compound  symmetry  case  method  remark  result
double perovskite Ba2YSbO6  -  -  HSE06  -  theoretical lowest direct bandgap 5.73 eV; theoretical band gap with SOC 5.72 eV
tetragonal Tl2MnSnTe4  I-42m  (310)-oriented surface  r2SCAN+rVV10  -  surface formation energy 0.4 J m⁻²
tetragonal Li2PbSiO4  I-42m  -  r²SCAN  -  E_form -2.3 eV/atom
cubic Y12Co6Ge  Im-3  -  r²SCAN  -  E_form -0.2 eV/atom
Mg2MnGa3  Cmcm  -  r²SCAN  -  mass per unit volume 5.11 g/cm³; energy above the lowest-energy combination of other phases -10 meV/atom; atomization energy per atom 2.73 eV/atom; N(EF) 0.32 per eV per atom
rhombohedral GeI3  R-3  (10-14)-oriented surface  r2SCAN+rVV10  -  surface formation energy 0.1 J m⁻²
Fe10AlB3  Fm-3m  -  PBEsol+DMFT at 600 K with a fixed double counting, paramagnetic  -  DMFT gap in the paramagnetic phase 0.0 eV; correlation-induced mass enhancement calculated with DMFT 2.85; Sommerfeld coefficient γ per formula unit from DMFT 292.5 mJ/(mol K²); maximum root-mean-square z component of the instantaneous local moment in DMFT 2.17 μB; DMFT long-time local moment along one axis in the paramagnetic state, maximum over sites 1.35 μB
Hf5CuSn3  P63/mcm  (11-20) surface  r²SCAN  -  surface formation energy 1.7 J m⁻²
triclinic Li6Sn2O7  P-1  -  r²SCAN  -  electronic part of the relative permittivity at the r²SCAN level 3.18
orthorhombic Fe14ZnGe  Cmmm  -  r2SCAN+DMFT at 600 K with a fixed double counting, paramagnetic  -  DMFT gap in the paramagnetic phase 0.0 eV; maximum root-mean-square z component of the instantaneous local moment in DMFT 2.49 μB; DMFT long-time local moment along one axis in the paramagnetic state, maximum over sites 2.12 μB
orthorhombic BaGe2O5  Cmce  -  r²SCAN  -  mass per unit volume 6.13 g/cm³; energy above the lowest-energy combination of other phases 29 meV/atom; atomization energy per atom 5.24 eV/atom
SrGaSn  P63/mmc  -  r²SCAN  -  E_form -0.6 eV/atom
Ag2GaAlS4  I-4  -  r²SCAN  -  mass per unit volume 4.28 g/cm³; energy above the lowest-energy combination of other phases 1 meV/atom; atomization energy per atom 3.77 eV/atom
tetragonal Ni2RhP  I-42m  -  r²SCAN  -  mass per unit volume 8.93 g/cm³; energy above the lowest-energy combination of other phases 105 meV/atom; atomization energy per atom 4.96 eV/atom; N(EF) 0.60 per eV per atom
alpha-Al2O3  -  neutral point defect Va_O  r2SCAN with the RPA's correction  -  RPA-corrected E_f(VX) for the most electronegative element X 7.54 eV
rhombohedral MgMnTi2O6  R3  -  PBEsol+DMFT at 600 K  -  minimum of the magnetic-ion character at the VBM and at the CBM (DMFT, 0 if gapless or if the gap is set by a wide band) 0.00 %
rhombohedral MgCrF6  R-3  -  r2SCAN+U  not an altermagnet  degree of spin polarisation of a current flowing in the best direction 0.00 %; maximum altermagnetic spin splitting 0.00 eV; average altermagnetic spin splitting 0.000 eV
Ca3TeO6  R-3  -  r²SCAN  -  bulk elastic modulus 112 GPa
monoclinic Fe6GeB2  C2/m  (111)-oriented surface  r²SCAN  -  surface formation energy 2.2 J m⁻²
rhombohedral CaZn(CO3)2  R-3  -  r2SCAN+rVV10  -  bulk elastic modulus 110 GPa
tetragonal MgMnTe2  P-4m2  -  r2SCAN+rVV10  -  shear modulus μ 12 GPa; elastic modulus 34 GPa
tetragonal CdSb2  I4122  (110)-oriented surface  r²SCAN  may be polar  surface formation energy 0.6 J m⁻²
cubic Mn7Fe  Fm-3m  -  the RPA on formation and cohesion (on r2SCAN's orbitals)  from α-Mn  formation energy from exact exchange plus RPA correlation (EXX+RPA) 0.057 eV/atom
C15H8O2NF3  Cc  -  HSE06+D3  -  theoretical E_gap 4.0 eV